First-principles data

## AuAl2 [Fm-3m], 0.2 at.% excess Au
PBEsol + transition-state theory with r2SCAN vibrations results
remark: the same calculation in r2SCAN missed its lab check on diffusion in compounds; a lower path may exist
Arrhenius activation energy at 300 °C of the net-transport (not tracer) diffusivity of Au: 1.72 eV
log10 of the net-transport (not tracer) diffusivity of Au in cm²/s at 100 °C: -26.7
log10 of the net-transport (not tracer) diffusivity of Au in cm²/s at 300 °C: -18.5
log10 of the net-transport (not tracer) diffusivity of Au in cm²/s at 400 °C: -16.3

## AlAu [P21/m], 0.2 at.% excess Au, monoclinic angle β = 92°
r2SCAN + transition-state theory with r2SCAN vibrations results
remark: this method missed its lab check on diffusion in compounds; a lower path may exist
Arrhenius activation energy at 300 °C of the net-transport (not tracer) diffusivity of Au (along b): 0.82 eV
log10 of the net-transport (not tracer) diffusivity of Au in cm²/s at 100 °C (along b): -17.0
log10 of the net-transport (not tracer) diffusivity of Au in cm²/s at 300 °C (along b): -13.1
log10 of the net-transport (not tracer) diffusivity of Au in cm²/s at 400 °C (along b): -12.0
prefactor of the net-transport (not tracer) diffusivity of Au (along b): 1e-06 cm²/s
activation volume of the net-transport (not tracer) diffusivity of Au (along b): 0.64 atomic volumes